Simulation summary

Crystal, Symmetry, Method, Compression modulus [GPa]
LaAu₃Ge, #8, PET-OMat-S (machine-learned potential), 86
La₈P₄Se₂S, #12, r2SCAN, 68
Zr₄Pd₂BiSb₅, #121, PET-OMat-S (machine-learned potential), 91
Sr3CaS4, Cmmm, WC, 56
La₃NbO₇, #20, PBEsol, 111
MgAgGaSe₃, #8, PET-MAD-S 1.6+D3(BJ) (machine-learned potential), 53
KMgSbBr6, P312, PET-OMat-S (machine-learned potential), 12
GdNiAl, #189, r2SCAN, 94
Cs₂Rb₃CuSb₂, #160, SevenNet-0 (machine-learned potential), 17
Cs3K2AuAs2, R-3m, PET-MAD-S 1.6 (machine-learned potential), 19
half-Heusler TiIrAs, F-43m, PBEsol, 187
CuAl2-type CuIn₂, -, PET-MAD-S 1.6 (machine-learned potential), 68